Computed values

When the v_Al⁰ defect (next to 6 Al and 6 Cu) in eta2-AlCu [C2/m] (supercell of 30 atoms) is calculated with rev-vdW-DF2, the mean density of states in a window of roughly ±0.4 eV centred on EF is 0.234 states/eV per atom.